Formula, Symmetry, System, Functional, DOS near EF (about ±0.2 eV) [states/eV per atom]
NbNiGe, Pnma, "(010) surface, 3.7 Å film", SG4, 1.094